crystal, system, theory, remark, result
bare W(110) surface, "reaction [S]* + TaCl5 → Cl* + [S]TaCl4* at a full inhibitor layer of butanethiol (bound by BuSH → C4H9* + S* + ½ H2; 2.7 per nm²), 1.48 nm² cell, gas at 10 Pa", transition-state theory on rev-vdW-DF2//r2SCAN+rVV10, "not checked against measurements; an unconfirmed saddle; the product can fall back, so it assumes a further step that takes 1 s; the separated products may be too high; with estimated vibrations", "common logarithm of the net per-site reaction rate in s⁻¹ at 250 °C, competition from other reactions ignored -11.5; common logarithm of the net per-site reaction rate in s⁻¹ at 400 °C, competition from other reactions ignored -12.1; common logarithm of the net per-site reaction rate in s⁻¹ at 550 °C, competition from other reactions ignored -12.4"
"wz-CoO(0001) with 5.7 bridging OH nm⁻², as a model of the native oxide on cobalt", "reaction MoOF4 → MoOF3* + F*, 1.40 nm² cell, gas at 10 Pa", transition-state theory on optB88-vdW//r2SCAN+rVV10, "r2SCAN+rVV10 missed its lab check on sticking probabilities; a higher saddle may lie on the way; includes a rearrangement of the surface; other bonds change too; the product can fall back, so it assumes a further step that takes 1 s; this method nearly closes the oxide's gap", "common logarithm of the net per-site reaction rate in s⁻¹ at 150 °C, competition from other reactions ignored -1.2; common logarithm of the net per-site reaction rate in s⁻¹ at 250 °C, competition from other reactions ignored -0.9; common logarithm of the net per-site reaction rate in s⁻¹ at 350 °C, competition from other reactions ignored -0.6; common logarithm of the net per-site reaction rate in s⁻¹ at 450 °C, competition from other reactions ignored -0.5"
amorphous Si3N4 with 4.3×10¹⁴ cm⁻² NH2 and 4.3×10¹⁴ cm⁻² NH, "reaction N-H* + HfCl4 → N-HfCl3* + HCl at a full inhibitor layer of pivalic acid (bound by tBuCOOH + NH2* → C5H9O2* + NH3; 3.4 per nm²), 1.16 nm² cell, gas at 10 Pa", transition-state theory on HSE06-D3(BJ)//r2SCAN+rVV10, "not checked against measurements; from a constrained structure, not a true saddle; its edge-sharing tetrahedra may be unusually reactive; one patch of a glass that a learned potential made; the final products' energy is unknown; the slab has a lower form; with estimated vibrations", "common logarithm of the net per-site reaction rate in s⁻¹ at 150 °C, competition from other reactions ignored -38.0; common logarithm of the net per-site reaction rate in s⁻¹ at 250 °C, competition from other reactions ignored -31.1; common logarithm of the net per-site reaction rate in s⁻¹ at 350 °C, competition from other reactions ignored -26.3"
amorphous SiO2 with 4.1 OH/nm², "reaction O-H* + Ru(acac)2(CO)2 → O-Ru(acac)(CO)2* + Hacac (Ru(acac)2(CO)2 = bis(acetylacetonato)dicarbonylruthenium) at a full inhibitor layer of bis(dimethylamino)dimethylsilane (bound by SiMe2(NMe2)2 + H* → SiC4H12N* + C2H7N; 2.1 per nm²), less one molecule per cell,, 1.45 nm² cell, gas at 10 Pa", transition-state theory on optB88-vdW//r2SCAN+rVV10, not checked against measurements; one patch of a glass that a learned potential made; the reference layer relaxed to a lower form; the slab has a lower form; with estimated vibrations, "common logarithm of the net per-site reaction rate in s⁻¹ at 150 °C, competition from other reactions ignored -10.1; common logarithm of the net per-site reaction rate in s⁻¹ at 250 °C, competition from other reactions ignored -6.9; common logarithm of the net per-site reaction rate in s⁻¹ at 350 °C, competition from other reactions ignored -6.3"
bare Cu(111) surface, "reaction Ru(dmbd)(CO)3 → Ru(dmbd)(CO)2* + CO* (Ru(dmbd)(CO)3 = tricarbonyl(2,3-dimethylbutadiene)ruthenium) at a full inhibitor layer of butylphosphonic acid (bound by BuPO3H2 → PC4H10O3* + ½ H2; 5.4 per nm²), 1.48 nm² cell, gas at 10 Pa", transition-state theory on r2SCAN+rVV10, "not checked against measurements; a surface atom is drawn up, over an unknown barrier; from a constrained structure, not a true saddle; the final products' energy is unknown; the inhibitors move aside, over an unknown barrier; with estimated vibrations", "common logarithm of the net per-site reaction rate in s⁻¹ at 150 °C, competition from other reactions ignored -49.8; common logarithm of the net per-site reaction rate in s⁻¹ at 250 °C, competition from other reactions ignored -41.0; common logarithm of the net per-site reaction rate in s⁻¹ at 350 °C, competition from other reactions ignored -34.9"
amorphous HfO2 with 6.7 OH/nm², "reaction O-H* + Hf(NEtMe)4 → O-Hf(NEtMe)3* + HNEtMe (Hf(NEtMe)4 = tetrakis(ethylmethylamido)hafnium) at a full inhibitor layer of aniline (bound by aniline + OH* → C6H6N* + H2O; 4.2 per nm²), 1.19 nm² cell, gas at 10 Pa", transition-state theory on ωB97M-V//r2SCAN+rVV10, "not checked against measurements; a surface atom is drawn up, over an unknown barrier; an unconfirmed saddle; crowded by its periodic images; one patch of a glass that a learned potential made; with estimated vibrations", "common logarithm of the net per-site reaction rate in s⁻¹ at 150 °C, competition from other reactions ignored -21.3; common logarithm of the net per-site reaction rate in s⁻¹ at 250 °C, competition from other reactions ignored -18.6; common logarithm of the net per-site reaction rate in s⁻¹ at 350 °C, competition from other reactions ignored -16.8"
bare Co(0001) surface, "reaction Hf(NMe2)4 → Hf(NMe2)3* + NMe2* (Hf(NMe2)4 = tetrakis(dimethylamido)hafnium) at a full inhibitor layer of acetylacetone (enol) (bound by Hacac → C5H7O2* + ½ H2; 2.7 per nm²), 1.47 nm² cell, gas at 10 Pa", transition-state theory on optB88-vdW//r2SCAN+rVV10, "not checked against measurements; a structure isn't fully relaxed; from a constrained structure, not a true saddle; the final products' energy is unknown; with estimated vibrations", "common logarithm of the net per-site reaction rate in s⁻¹ at 150 °C, competition from other reactions ignored -39.1; common logarithm of the net per-site reaction rate in s⁻¹ at 250 °C, competition from other reactions ignored -32.6; common logarithm of the net per-site reaction rate in s⁻¹ at 350 °C, competition from other reactions ignored -28.2"
"bare WC(0001), ending in W", "reaction MoCl5 → MoCl4* + Cl*, 0.88 nm² cell, gas at 10 Pa", transition-state theory on r2SCAN+rVV10, "this method missed its lab check on sticking probabilities; a lower, reacted state exists; an upper limit; no saddle was found; the adsorbed molecule has a nearly broken bond", "common logarithm of the net per-site reaction rate in s⁻¹ at 150 °C, competition from other reactions ignored 4.2; common logarithm of the net per-site reaction rate in s⁻¹ at 250 °C, competition from other reactions ignored 4.1; common logarithm of the net per-site reaction rate in s⁻¹ at 350 °C, competition from other reactions ignored 4.1; common logarithm of the net per-site reaction rate in s⁻¹ at 450 °C, competition from other reactions ignored 4.1"
bare TiN(100), "reaction [C2H5O]* + MoF6 → F* + [C2H5O]MoF5 at a full inhibitor layer of ethanol (bound by EtOH → C2H5O* + ½ H2; 6.7 per nm²), 1.78 nm² cell, gas at 10 Pa", transition-state theory on r2SCAN+rVV10, "not checked against measurements; each molecule is taken to wait as the bound ion; from a constrained structure, not a true saddle; its electronic state is in doubt; other bonds change too; the adsorbed precursor is ionized, so this holds only at about one per cell; with estimated vibrations", "common logarithm of the net per-site reaction rate in s⁻¹ at 250 °C, competition from other reactions ignored 1.9; common logarithm of the net per-site reaction rate in s⁻¹ at 400 °C, competition from other reactions ignored 3.3; common logarithm of the net per-site reaction rate in s⁻¹ at 550 °C, competition from other reactions ignored 2.7"
clean (001) surface of C54-type TiSi2, "reaction Hf(NMe2)4 → Hf(NMe2)3* + NMe2* (Hf(NMe2)4 = tetrakis(dimethylamido)hafnium) at a full inhibitor layer of (dimethylamino)trimethylsilane (bound by SiMe3(NMe2) → SiC3H9* + C2H6N*; 1.3 per nm²), less one molecule per cell,, 1.57 nm² cell, gas at 10 Pa", transition-state theory on r2SCAN+rVV10, "not checked against measurements; the product can fall back, so it assumes a further step that takes 1 s; the slab has a lower form; with estimated vibrations", "common logarithm of the net per-site reaction rate in s⁻¹ at 150 °C, competition from other reactions ignored 2.0; common logarithm of the net per-site reaction rate in s⁻¹ at 250 °C, competition from other reactions ignored 1.9; common logarithm of the net per-site reaction rate in s⁻¹ at 350 °C, competition from other reactions ignored 1.8"
"Si(100)-2×1:H, with a single H on every dimer atom", "reaction HfCp(OMe)3 → Hf(C5H5)(OMe)2* + OMe* (opening one of the surface's Si-Si bonds; HfCp(OMe)3 = (cyclopentadienyl)trimethoxohafnium), 1.18 nm² cell, gas at 10 Pa", transition-state theory on ωB97M-V//r2SCAN+rVV10, "r2SCAN+rVV10 missed its lab check on sticking probabilities; a lower path may exist; the product can fall back, so it assumes a further step that takes 1 s; with estimated vibrations", "common logarithm of the net per-site reaction rate in s⁻¹ at 150 °C, competition from other reactions ignored -28.0; common logarithm of the net per-site reaction rate in s⁻¹ at 250 °C, competition from other reactions ignored -26.0; common logarithm of the net per-site reaction rate in s⁻¹ at 350 °C, competition from other reactions ignored -24.5; common logarithm of the net per-site reaction rate in s⁻¹ at 450 °C, competition from other reactions ignored -23.5"
"Cu2O(100) model of the Cu native oxide, with 5.6 bridging OH sites per nm²", "reaction Ru(tmm)(CO)3 → Ru(tmm)(CO)2* + CO (Ru(tmm)(CO)3 = tricarbonyl(trimethylenemethane)ruthenium) at a full inhibitor layer of acetic acid (bound by AcOH + OH* → C2H3O2* + H2O; 5.6 per nm²), 1.43 nm² cell, gas at 10 Pa", transition-state theory on rev-vdW-DF2//r2SCAN+rVV10, "not checked against measurements; a surface atom is drawn up, over an unknown barrier; from a constrained structure, not a true saddle; its electronic state is in doubt; the final products' energy is unknown; with estimated vibrations", "common logarithm of the net per-site reaction rate in s⁻¹ at 150 °C, competition from other reactions ignored -49.6; common logarithm of the net per-site reaction rate in s⁻¹ at 250 °C, competition from other reactions ignored -40.3; common logarithm of the net per-site reaction rate in s⁻¹ at 350 °C, competition from other reactions ignored -34.1"
hydroxylated monoclinic ZrO2(-111) with 4.5 bridging OH nm⁻², "reaction O-H* + Hf(NMe2)4 → O-Hf(NMe2)3* + HNMe2 (Hf(NMe2)4 = tetrakis(dimethylamido)hafnium) at a full inhibitor layer of butylphosphonic acid (bound by BuPO3H2 + OH* → PC4H10O3* + H2O; 4.5 per nm²), less one molecule per cell,, 1.33 nm² cell, gas at 10 Pa", transition-state theory on optB88-vdW//r2SCAN+rVV10, not checked against measurements; a higher saddle may lie on the way; an unconfirmed saddle; the reference layer relaxed to a lower form; the separated products may be too high; with estimated vibrations, "common logarithm of the net per-site reaction rate in s⁻¹ at 150 °C, competition from other reactions ignored -15.0; common logarithm of the net per-site reaction rate in s⁻¹ at 250 °C, competition from other reactions ignored -13.7; common logarithm of the net per-site reaction rate in s⁻¹ at 350 °C, competition from other reactions ignored -12.8"
bare Ru(0001), "reaction Hf(NMe2)4 → Hf(NMe2)3* + NMe2* (Hf(NMe2)4 = tetrakis(dimethylamido)hafnium) at a full inhibitor layer of chlorotrimethylsilane (bound by SiMe3Cl → SiC3H8Cl* + ½ H2; 1.9 per nm²), 1.57 nm² cell, gas at 10 Pa", transition-state theory on r2SCAN+rVV10, "not checked against measurements; an unconfirmed saddle; other bonds change too; the inhibitors move aside, over an unknown barrier; the product can fall back, so it assumes a further step that takes 1 s; with estimated vibrations", "common logarithm of the net per-site reaction rate in s⁻¹ at 150 °C, competition from other reactions ignored 4.1; common logarithm of the net per-site reaction rate in s⁻¹ at 250 °C, competition from other reactions ignored 3.6; common logarithm of the net per-site reaction rate in s⁻¹ at 350 °C, competition from other reactions ignored -0.1"
amorphous Al2O3 with 7.2 OH/nm², "reaction Mo(CO)6 → Mo(CO)5* + CO at a full inhibitor layer of methanethiol (bound by MeSH + OH* → CH3S* + H2O; 4.5 per nm²), less one molecule per cell,, 1.11 nm² cell, gas at 10 Pa", transition-state theory on optB88-vdW//r2SCAN+rVV10, "not checked against measurements; from a constrained structure, not a true saddle; one patch of a glass that a learned potential made; the slab has a lower form; with estimated vibrations", "common logarithm of the net per-site reaction rate in s⁻¹ at 150 °C, competition from other reactions ignored -19.6; common logarithm of the net per-site reaction rate in s⁻¹ at 250 °C, competition from other reactions ignored -15.9; common logarithm of the net per-site reaction rate in s⁻¹ at 350 °C, competition from other reactions ignored -13.4"
"amorphous Si2N2O with surface coverages of 1.7 nm⁻² for NH2, 3.4 nm⁻² for OH and 3.4 nm⁻² for NH", "reaction N-H* + Si3H8 → N-SiH2(SiH3)* + SiH4, 1.18 nm² cell, gas at 10 Pa", transition-state theory on rev-vdW-DF2//r2SCAN+rVV10, this method missed its lab check on sticking probabilities; its edge-sharing tetrahedra may be unusually reactive; one patch of a glass that a learned potential made; the slab has a lower form; with estimated vibrations, "common logarithm of the net per-site reaction rate in s⁻¹ at 150 °C, competition from other reactions ignored -14.6; common logarithm of the net per-site reaction rate in s⁻¹ at 250 °C, competition from other reactions ignored -12.0; common logarithm of the net per-site reaction rate in s⁻¹ at 350 °C, competition from other reactions ignored -10.3; common logarithm of the net per-site reaction rate in s⁻¹ at 450 °C, competition from other reactions ignored -9.0"
amorphous MoO3 with 4.1 OH per nm² (a model of molybdenum's native oxide), "reaction O-H* + MoO2Cl2 → O-MoO2Cl* + HCl at a full inhibitor layer of butanethiol (bound by BuSH + OH* → C4H9S* + H2O; 4.1 per nm²), less one molecule per cell,, 1.46 nm² cell, gas at 10 Pa", transition-state theory on optB88-vdW//r2SCAN+rVV10, not checked against measurements; one patch of a glass that a learned potential made; with estimated vibrations, "common logarithm of the net per-site reaction rate in s⁻¹ at 250 °C, competition from other reactions ignored 1.6; common logarithm of the net per-site reaction rate in s⁻¹ at 400 °C, competition from other reactions ignored 1.3; common logarithm of the net per-site reaction rate in s⁻¹ at 550 °C, competition from other reactions ignored 1.1"
amorphous TiO2 with 4.1 OH/nm², "reaction O-H* + MoCl5 → O-MoCl4* + HCl, 1.46 nm² cell, gas at 10 Pa", transition-state theory on HSE06-D3(BJ)//r2SCAN+rVV10, r2SCAN+rVV10 missed its lab check on sticking probabilities; includes a surface proton's move; one patch of a glass that a learned potential made; with estimated vibrations, "common logarithm of the net per-site reaction rate in s⁻¹ at 150 °C, competition from other reactions ignored 4.2; common logarithm of the net per-site reaction rate in s⁻¹ at 250 °C, competition from other reactions ignored 4.1; common logarithm of the net per-site reaction rate in s⁻¹ at 350 °C, competition from other reactions ignored 4.1; common logarithm of the net per-site reaction rate in s⁻¹ at 450 °C, competition from other reactions ignored 4.1"
"amorphous WO3 surface bearing 4.1 OH groups per square nanometer, a model of the native oxide on W metal", "reaction [C4H12NSi]H* + Hf(NMe2)4 → [C4H12NSi]Hf(NMe2)3* + HNMe2 (Hf(NMe2)4 = tetrakis(dimethylamido)hafnium) at a full inhibitor layer of bis(dimethylamino)dimethylsilane (bound by SiMe2(NMe2)2 + 2 H* → SiC4H13N* + C2H7N; 2.0 per nm²), 1.46 nm² cell, gas at 10 Pa", transition-state theory on rev-vdW-DF2//r2SCAN+rVV10, "not checked against measurements; a structure isn't fully relaxed; from a constrained structure, not a true saddle; one patch of a glass that a learned potential made; other bonds change too; the reference layer relaxed to a lower form; with estimated vibrations", "common logarithm of the net per-site reaction rate in s⁻¹ at 150 °C, competition from other reactions ignored -17.3; common logarithm of the net per-site reaction rate in s⁻¹ at 250 °C, competition from other reactions ignored -15.0; common logarithm of the net per-site reaction rate in s⁻¹ at 350 °C, competition from other reactions ignored -13.5"
amorphous Ta2O5 with 4.7 OH/nm², "reaction [C2H5O]* + Ru(EtCp)2 → EtCp* + [C2H5O]Ru(EtCp) (Ru(EtCp)2 = bis(ethylcyclopentadienyl)ruthenium) at a full inhibitor layer of ethanol (bound by EtOH + OH* → C2H5O* + H2O; 4.7 per nm²), 1.27 nm² cell, gas at 10 Pa", transition-state theory on HSE06-D3(BJ)//r2SCAN+rVV10, "not checked against measurements; from a constrained structure, not a true saddle; one patch of a glass that a learned potential made; the products lie above the transition state; the separated products may be too high; the slab has a lower form; with estimated vibrations", "common logarithm of the net per-site reaction rate in s⁻¹ at 150 °C, competition from other reactions ignored -29.4; common logarithm of the net per-site reaction rate in s⁻¹ at 250 °C, competition from other reactions ignored -24.2; common logarithm of the net per-site reaction rate in s⁻¹ at 350 °C, competition from other reactions ignored -20.7"
AlN(0001) with 3/4 ML NH2 and 1/4 ML NH3 on the top-layer Al atoms, "reaction Ru(tmm)(CO)3 → Ru(tmm)(CO)2* + CO (Ru(tmm)(CO)3 = tricarbonyl(trimethylenemethane)ruthenium), 1.00 nm² cell, gas at 10 Pa", transition-state theory on rev-vdW-DF2//r2SCAN+rVV10, this method missed its lab check on sticking probabilities; the polar slab has an unscreened field; the saddle may be that of another motion, "common logarithm of the net per-site reaction rate in s⁻¹ at 150 °C, competition from other reactions ignored -16.2; common logarithm of the net per-site reaction rate in s⁻¹ at 250 °C, competition from other reactions ignored -13.1; common logarithm of the net per-site reaction rate in s⁻¹ at 350 °C, competition from other reactions ignored -10.9; common logarithm of the net per-site reaction rate in s⁻¹ at 450 °C, competition from other reactions ignored -9.3"